Computed values

At the rev-vdW-DF2 level, the CH3C(CH)C(CH)CH3 adsorbate on Ru(10-11) shows a shortest C–Ru bond length between adsorbate and surface of 2.04 Å, a shortest H–Ru bond length between adsorbate and surface of 2.01 Å, a r(C–H) within the adsorbate of 1.15 Å and a max. C-C bond length (adsorbate) of 1.50 Å.